DFT results

## missing O atom near the interface of amorphous Al<sub>2</sub>O<sub>3</sub> with amorphous In<sub>3</sub>GaZn<sub>2</sub>O<sub>8</sub>, 3.9 Å into the amorphous In3GaZn2O8 from interface 1, at a site bonded to 1 Ga + 2 In + 1 Zn
r2SCAN results
remark: one site in one model; shallow levels aren't counted; the defect moves or rebonds away from this site; a lower structure may be missing
q for E<sub>VBM</sub> ≤ E<sub>F</sub> ≤ E<sub>CBM</sub> in a-In<sub>3</sub>GaZn<sub>2</sub>O<sub>8</sub>: 2 e

## missing O atom near the interface of amorphous HfO<sub>2</sub> with amorphous In<sub>3</sub>GaZn<sub>2</sub>O<sub>8</sub>, 2.1 Å into the amorphous HfO2 from interface 2, at a site bonded to 4 Hf
HSE06 results
remark: one site in one model; shallow levels aren't counted; a lower structure may be missing
q for E<sub>VBM</sub> ≤ E<sub>F</sub> ≤ E<sub>CBM</sub> in a-In<sub>3</sub>GaZn<sub>2</sub>O<sub>8</sub>: 2 e